HSE06 on r²SCAN geometries gives an O atom (bonded to 3 In and 1 Zn; 3.43 Å from the defect) at an O vacancy (charge +2; the missing O was bonded to 1 In and 3 Zn; nearest metals Zn at 1.9 Å, Zn at 2.1 Å, In at 2.6 Å, Zn at 2.9 Å and Ga at 3.3 Å) in non-crystalline InGaZnO4 formed by cooling at 270 kelvin per picosecond (remark: such values missed their lab check; a learned potential made the glass; includes a lasting rearrangement of the glass) a ¹⁷O quadrupole coupling C_Q (eQV_zz/h) of 3.35 MHz.
HSE06 on r²SCAN geometries predicts that an O atom (bonded to 4 In; 2.21 Å from the defect) at interstitial H (charge -1; as a hydroxyl; nearest metals In at 2.6 Å, In at 2.7 Å, In at 2.7 Å, In at 2.8 Å and In at 2.9 Å) in amorphous-phase In2O3 (remark: such values missed their lab check; a learned potential made the glass; it may ionize in a larger cell; metals trap two of the electrons, and in HSE06 such forms are almost never as stable as charge +1) has a ¹⁷O quadrupole coupling C_Q (eQV_zz/h) of 1.25 MHz.